Compound & System & Functional & Remark & log₁₀ of the reaction probability per gas-surface collision at 300 °C, without blocking by the layer \\
\hline
reaction SiCl4* → SiCl3* + Cl* on Si-terminated MnP-type RhSi(011) (axes b < a < c) precovered with 3.8 CH2CHCH2 per nm² & lateral cell area: 1.58 nm² & harmonic transition-state theory on RPBE//rev-vdW-DF2 & counts from the reactant's rearranged layer; the top may be too high, as its layer is in a higher form than the reactant's; the barrier may be too low, as DFT didn't follow the whole path; may be too fast, as any rise to the separated fragments isn't counted & -29.1 \\